DFT results

1. monoclinic Hg3CdZnS2Te3 [Pm, no. 6], -0.5% biaxial strain in the (001) plane: r²SCAN largest S–ligand distance in the first coordination shell 2.708 Å, strain perpendicular to the (001) plane 0.399 %
2. tetragonal IrMn4Ta5 [P4/mmm, no. 123]: r²SCAN unit cell dimension a 3.039 Å, lattice parameter c 15.72 Å, crystal density 15.06 g/cm^3, mean distance to the closest neighbouring atom 2.641 Å, shortest Ir–neighbor distance in the first coordination shell 2.794 Å, largest Ir–ligand distance in the first coordination shell 3.275 Å
3. cubic Cr4NbTa11 [Pm-3m, no. 221], +1% uniaxial strain along [111]: PBEsol volume 16.1 Å³ per atom
4. monoclinic Bi2AgS3F [P2_1/m, no. 11]: PET-MAD-S 1.6 (machine-learned potential) E_f -0.77 eV/atom